{"formula": "Ba2SbBr", "sg": "P4/mmm", "xc": "SOGGA", "remark": "without LO-TO splitting", "ω_max(Γ) [cm⁻¹]": 115}
{"formula": "NbW2C2", "sg": "R-3m", "xc": "DFT-PBEsol", "elastic stiffness constant C33 [GPa]": 557.6, "elastic stiffness constant C44 [GPa]": 147.3, "ν_VRH": 0.285, "longitudinal wave speed cL in a polycrystal [km s⁻¹]": 6.362, "transverse acoustic velocity vT in polycrystalline form [km s⁻¹]": 3.490, "Debye temperature from elastic wave velocities [K]": 509.1}
{"formula": "Ta2NbW3C3", "sg": "P3m1", "xc": "DFT-PBEsol", "V/N [Å³ per atom]": 12.9}
{"formula": "Ag2ZnSiS2TeSe", "sg": "Cm", "xc": "BEEF-vdW", "Debye temperature from elastic wave velocities [K]": 203.1}
{"formula": "ordered Sn0.25Si0.25Ge0.5", "sg": "R3m", "case": "+3% (0001) biaxial strain", "xc": "AM05", "V/N [Å³ per atom]": 26.5}
{"formula": "SrSn3O4", "sg": "P-62c", "xc": "DFT-PBEsol", "calculated minimum direct band gap [eV]": 1.533}
{"formula": "CaSc2TiO6", "sg": "R3", "xc": "MS-PBEl", "ΔEf [eV atom⁻¹]": -3.29}
{"formula": "Cr2InB", "sg": "P63/mmc", "xc": "DFT (LDA)", "remark": "doubtful", "ΔEf [eV atom⁻¹]": 0.05}
{"formula": "ZrAuZnSn", "sg": "Pmmm", "xc": "DFT-PBEsol", "V/N [Å³ per atom]": 18.5}
{"formula": "KTlI2", "sg": "R3m", "case": "ε_[11-20] = +1.5%, uniaxial", "xc": "WC", "remark": "without LO-TO splitting", "ω_max(Γ) [cm⁻¹]": 113}
{"formula": "Ta3Cu2", "sg": "I4/mmm", "xc": "mBEEF", "V/N [Å³ per atom]": 15.1}
{"formula": "InGa2P2As", "sg": "Imm2", "xc": "DFT-PBEsol", "bulk modulus B [GPa]": 73}
{"formula": "LaCdSi", "sg": "I41md", "xc": "DFT-r2SCAN", "density of states N(E) averaged over approximately EF ± 0.2 eV [states/eV per atom]": 0.561}
{"formula": "K3LaBr6", "sg": "C2/m", "xc": "DFT-r2SCAN", "ΔEf [eV atom⁻¹]": -2.20}
{"formula": "AuMgBi", "sg": "R-3m", "xc": "DFT-r2SCAN", "bulk modulus B [GPa]": 62}
{"formula": "CuInGa4S8", "sg": "P-42m", "xc": "PET-OMAD-S (machine-learned potential)", "Voigt–Reuss–Hill shear modulus [GPa]": 24.40, "VRH Young's modulus [GPa]": 62.27, "elastic stiffness constant C11 [GPa]": 67.57, "elastic stiffness constant C12 [GPa]": 48.95, "elastic stiffness constant C13 [GPa]": 30.76, "elastic stiffness constant C33 [GPa]": 64.66}